DFT results

m-hafnia, Ba-S pair (Ba_Hf–S_O), q = +1, S = 1/2, 3-fold coordinated O site with a mean Hf–O distance of 2.08 Å, approximate C1 symmetry by hybrid DFT (HSE06) (remark: this charge is never the stable one) → total net spin on barium atoms 0.02 electrons, total net spin on hafnium atoms 0.01 electrons, total net spin on oxygen atoms 0.47 electrons, total net spin on sulfur atoms 0.50 electrons